With r2SCAN, we obtain for an O atom (bonded to 3 In and 1 Ga; 3.33 Å from the defect) at an O vacancy (charge 0; the missing O was bonded to 3 In; nearest metals In at 1.8 Å, In at 2.3 Å, In at 2.3 Å, Ga at 3.6 Å and Zn at 3.6 Å) in amorphous InGaZnO4 of low density (5.53 g/cm³) (remark: such values missed their lab check; a learned potential made the glass) a C_Q(¹⁷O) of -3.15 MHz and a quadrupolar asymmetry parameter η_Q of 0.34.